Calculated properties

According to rev-vdW-DF2, the band of the antisymmetric N-C stretch of CH3 bonded to N (mixed with the rock of CH3 bonded to N; one mode per cell) at the reacting site after the step SiMe3(NMe2) → SiMe3* + NMe2* on adsorbate-free ($\bar{1}$11) face of monoclinic-phase HfO$_2$ (computational cell 1.3 nm² in area) (remark: such values missed their lab check in r2SCAN+rVV10; the product may have lower forms) has an ω$_{harm}$ of 1012 cm-1. At the DD-PBE0 on HSE06 geometries level, the (Na$_{i}$ + C$_{Si}$) complex in alpha-quartz silicon dioxide (charge 0, spin 1/2, about C1 symmetry, nucleus: Na with 6 O at 2.10 to 2.77 Å, part of the defect, 2.91 Å from the atom with the most spin) shows an e²qQ/h for ²³Na of -6.60 MHz and a site spin magnetisation (Voronoi-cell integration) of 0.004 electrons. According to HSE, a regular Si-Si bond with added OH near the interface of SiO2 on Si0.75Ge0.25(001) strained to Si (1.6 Å into the Si0.75Ge0.25 from interface 1) (remark: one site in one model) has a net spin moment, q = +1 of 0.00 Bohr magnetons. At the B3LYP-D4/C-PCM with 12 explicit outer waters level, the uncharged aqueous species [Ge(C$_6$H$_4$O$_2$)(H$_2$O)] (trigonal pyramidal, singlet, ligand bound by 2 phenolic O; ligand, in any protonation state: catecholate) shows an average Ge–O_phenol distance of 1.940 Å, an average germanium–water bond length of 2.054 Å, a number of hydrogen bonds donated to outer-sphere water molecules of 2 and a H-bond count with outer waters (solute as acceptor) of 3. According to HSE, the Sr$_{Ge}$ defect in α-germanium monoselenide has a Sr–Se nearest-neighbour bond length for charge 0 of 3.01 Å and a distance of the Sr atom from the lattice site, charge 0 of 0.54 Å. At the HISS level, the Zn$_{Si}$ defect in 3C-silicon carbide in F$\bar{4}$3m, No. 216 (spin magnetic moments of 2 and 1 μB in charge states 0 and -1, respectively) (remark: this method missed its lab check) shows an acceptor ionization energy (1-/0) of 1.01 eV and a (1-/0) level's depth below the conduction band minimum of 1.74 eV. According to PBEsol ΔSCF on r2SCAN+rVV10 geometries, a C atom (bonded to 3 H and C; one of 4 alike) of intact adsorbed Si(OEt)4 on adsorbate-free cubic-phase TaN(100) with structural distortion (adsorbed at a surface density of 0.65 × 10¹⁴ per cm²) (remark: its lab check passed, but had no case like this; the thin slab distorts; the surface is metastable, as it has a lower form; the slab is probably too thin, so it may be 0.4 eV off; the hole is probably overscreened in this small cell) has a binding energy of the C 1s photoemission line (zero at the Fermi level, calibrated using one measured line) of 285.81 eV. According to r²SCAN, beryllia(0001) surface in P6$_3$mc, No. 186 (wurtzite, 21.9 Å thick slab, stepped cleavage in a 5.39 × 5.39 Å surface cell with a 60° cell angle, Be atom 0.94 Å beneath the topmost atom of one of the two surfaces) (remark: may depend on the slab's thickness) has a q$_{Bader}$ of 1.76 e and a shortest Be-O interatomic distance of 1.694 Å. According to HISS, the Sb$_{N}$ defect in wurtzite aluminum nitride (net spin moment: 1 μB for charge +5, 0 μB for charge +4, metastable defect configuration for charge +4) (remark: one charge is never the lowest (negative U); the spin is unsure; an unsure charge correction; such values missed their lab check) has a vertical PL energy, conduction band electron captured by the defect at q = +5 of 4.08 eV and a Franck-Condon photoionization energy for hole release from charge +5 of 2.54 eV. According to r2SCAN+rVV10, (La, P) co-doped monoclinic HfO$_2$ (P21/c) with 6.25% La and 6.25% P on the cation sites (0 GPa, Hf$_{28}$La$_2$P$_2$O$_{64}$ quasirandom supercell, single configuration) has a mean Born effective charge on La atoms of 4.30 e, a mean Born effective charge on Hf atoms of 5.12 e, a mean Born effective charge on P atoms of 4.07 e and a mean Born effective charge on O atoms of -2.50 e. According to HSE06 ΔSCF on r2SCAN geometries, an In atom (with a share of the trapped electrons; neighbours O at 2.13, 2.16, 2.20 and 2.43 Å; nearest metal Zn at 2.80 Å; 2.62 Å from the defect) at interstitial H (charge -1; as a hydroxyl; nearest metals Zn at 2.3 Å, Zn at 2.4 Å, Ga at 2.6 Å, In at 2.6 Å and In at 3.0 Å) in non-crystalline In–Ga–Zn oxide with [In]:[Ga]:[Zn] = 1:3:2 (remark: not checked against measurements; a learned potential made the glass; metals trap two of the electrons, and in HSE06 such forms are almost never as stable as charge +1; without the cell's charged background, about 0.2 eV higher per unit of positive charge) has an In 3d BE shift vs. mean In BE of the defect-free film of -0.42 eV. At the r2SCAN+rVV10 level, perovskite SrZrO$_3$ with 2 Na substituting for Sr and 1 O vacancy per 8 formula units (lowest-energy configuration found, zero stress, space group Pm) (remark: not checked against measurements) shows a maximum displacement of oxygen atoms from their ideal sites of 0.69 Å. At the GGA-PBEsol level, the band of the Ge-Cl stretch of Cl bonded to Ge (one mode per cell) at the reacting site after the step SiH2Cl2(g) → SiH2Cl* + Cl* (at two bonded surface atoms (bare Ge and bare Ge)) on (110)-oriented silicon with hydrogen surface termination outside the reaction site (computational cell 1.3 nm² in area) (remark: not checked against measurements; the product may have lower forms; less sure, as it couples to atoms that were held; rough, from few k-points) shows an IR intensity per cell summed over both in-plane directions of 28 km/mol. At the harmonic transition-state theory on rev-vdW-DF2 level, Ir(CH$_2$CHCH$_2$)(CO)$_3$* dissociation to Ir(CO)$_3$* + CH$_2$CHCH$_2$* on CH$_2$CHCH$_2$-precovered Ir(211) (2.2 CH$_2$CHCH$_2$ nm⁻²) (slab area 1.82 × 10⁻¹⁴ cm² per cell) (remark: this method missed its lab check on clean surfaces' barriers; only an estimate, as no saddle converged; may be too fast, as any rise to the separated fragments isn't counted) shows a log10 of the probability of reaction per impinging gas molecule at 300 °C, provided the layer does not block it of 0.0. According to harmonic transition-state theory on optB88-vdW//rev-vdW-DF2, decomposition of adsorbed Co(CO)$_3$(NO) to adsorbed Co(CO)$_2$(NO) and adsorbed CO on Co/Si-terminated CoSi$_2$(110) (remark: the same calculation in rev-vdW-DF2 missed its lab check on barriers; a bond is so stretched that an adsorbate may be little more than its pieces; a ligand is bound by another atom than usual; the barrier may be far too high, as the path may not begin at the reactant's lowest pose; it probably has a faster way to split; the saddle is mainly another motion than the bond's breaking) has a log10 k$_f$(200 °C) in s⁻¹ of 7.3, a log10 k$_f$(300 °C) in s⁻¹ of 8.3 and a log10 k$_f$(400 °C) in s⁻¹ of 9.0. According to HSE, the Ni$_{Cd}$ defect in zinc-blende cadmium telluride (remark: spin-orbit coupling matters here, and is left out; less sure for a partly filled d or f shell; this method missed its lab check) has an acceptor ionization energy (1-/0) of 1.04 eV and a (1-/0) level's depth below the conduction band minimum of 0.53 eV. When CdTe (F-43m) is measured, the defect level below the conduction band is 0.92 eV (for Ni, deep acceptor, Cd site). At the BEEF-vdW on rev-vdW-DF2 geometries level, an ordered monolayer of the amine C18H39N (R-NH2 → RNH2*, R = octadecyl) on bare Mo$_2$N(001) in its β phase (surface density 3.69 molecules per nm², 2 in each cell) (remark: this kind of calculation missed its lab check; r2SCAN+rVV10's magnetism here may be an artefact; such changes were mostly too negative) shows a ΔΦ of -2.04 eV. At the r2SCAN+rVV10 level, one Ar atom in a-Na$_2$Si$_2$O$_5$ (at one cell's bottleneck, in a ring of 4 Na, 3 Si and 7 O atoms, centred 0.98 Å from the nearest atom of the undisturbed glass, closest contact Ar to O 2.71 Å) (remark: a learned potential made the glass; bonds of the glass change) shows a jump length across the barrier of 3.4 Å, a largest net host-atom displacement for the hop across the barrier of 1.8 Å, a hopping barrier for that one jump from its shallower minimum, using coarser settings of 0.24 eV and a single-jump E$_a$ from the more stable side (coarser settings) of 0.46 eV. At the LDA on r2SCAN+rVV10 geometries level, a shorted capacitor of polar (Pca21) Hf0.5Zr0.5O2 (001) between Mo(110) electrodes (8 cation planes thick, ordered alloy, bcc Mo strained to fit the film, single domain, polarization counted from cubic fluorite, with Sn in place of all the outermost cations at its top interface, polarized toward the top interface) (remark: not checked against measurements; an interface reacted) shows a Φ$_n$(top interface) − Φ$_n$(stoichiometric top interface) of 0.31 eV. At the RPBE level, C diffusion along the Σ17 (410)[001] symmetric tilt grain boundary in fcc Ag (remark: the same calculation in r2SCAN missed its lab check) shows an E$_m$ of interstitial C along [001] of 0.31 eV and an E$_m$ of interstitial C along [1$\bar{4}$0] of 0.82 eV. At the harmonic transition-state theory on rev-vdW-DF2 level, SiH$_2$Cl$_2$* dissociation to SiHCl$_2$* + H* on the (110) face of Si-terminated Mo$_3$Si carrying 3.7 PF$_3$ per nm² (slab area 1.35 × 10⁻¹⁴ cm² per cell) (remark: this method missed its lab check on clean surfaces' barriers; the layer rearranges into a higher form than its reference, and a lower one may exist) shows a log10(k$_{rev}$/s⁻¹) at 300 °C, per site at unit coverages of 9.2 and a log10 of the probability of reaction per impinging gas molecule at 300 °C, provided the layer does not block it of 0.0. According to TASK on r2SCAN+rVV10 geometries, 2H-phase WS$_2$ (P63/mmc) with 1% Se-for-S substitution (dopant concentration 3.7×10²⁰ cm⁻³) (bulk layered material, ordered neutral dopants, lattice constants fixed at pristine r2SCAN+rVV10 values, SOC neglected) (remark: the same calculation in HSE06 missed its lab check) has a calculated doping-induced band gap change between the host-like band edges of -0.004 eV. According to r²SCAN, the In$_{Ti}$ defect in rhombohedral barium titanium oxide in R3m, No. 160 has an In–O nearest-neighbour bond length for charge +1 of 2.10 Å, a distance of the In atom from the lattice site, charge +1 of 0.12 Å, an In–O nearest-neighbour bond length for charge -1 of 2.13 Å and a distance of the In atom from the lattice site, charge -1 of 0.14 Å. At the r2SCAN+rVV10 level, the reaction Ti* + F* + HNMe2(g) → Ti(NMe2)* + HF(g) at a top Ti atom (originally bonded to 4 O and 2 F) on fluorinated anatase TiO2(101), with 10.3 F per nm² (1.16 nm² cell) (remark: not checked against measurements) shows a reaction energy of the ligand's uptake of 0.36 eV.